Calculated properties

r²SCAN run on Pb₃GeSn₂ (Imm2), (010) biaxial strain, ε = +4.5% finished: atomic volume = 38.5 Å^3/atom
Stillinger-Weber (force field) run on CdHgS₂ (Cm) finished: atomic volume = 25.0 Å^3/atom
MACE-MPA-0 (machine-learned potential) run on NbMo (Cmmm), (001) biaxial strain, ε = -1% finished: atomic volume = 16.6 Å^3/atom
r²SCAN run on TaPdGe (P4/nmm) finished: atomic volume = 16.9 Å^3/atom
GGA-PBEsol run on Ge₃C (P4̄m2), (110) biaxial strain, ε = +1.2% finished: atomic volume = 17.1 Å^3/atom
PET-OMat-S (machine-learned potential) run on MoCrC₂ (P6₃/mmc), (0001) biaxial strain, ε = +1% finished: atomic volume = 9.5 Å^3/atom
PBE+U run on K₄CuFeF₈ (P4/mmm) finished: atomic volume = 16.4 Å^3/atom
GGA-PBEsol run on AgCu₆In₅ (P3m1) finished: atomic volume = 17.3 Å^3/atom